First-principles data

Calculations on CGe2NbZr2 (I-4m2, tetragonal) with DFT (PBEsol) (remark: doubtful) yield an average DOS within approximately ±0.2 eV of the Fermi level of 0.650 states/eV per atom. With r2SCAN meta-GGA, we obtain for AlW (P4/mmm, tetragonal) an average DOS within approximately ±0.2 eV of the Fermi level of 0.504 states/eV per atom and an average electron speed at the Fermi level of 8.141 10⁵ m/s. With PBE+D3(BJ), we obtain for Se3TaTeW (P3m1, trigonal) an average DOS within approximately ±0.2 eV of the Fermi level of 0.467 states/eV per atom. With SCAN, we obtain for AsBiGa2 (P-4m2, tetragonal) (under 1.5 GPa) an average DOS within approximately ±0.2 eV of the Fermi level of 0.382 states/eV per atom and an average electron speed at the Fermi level of 10.59 10⁵ m/s.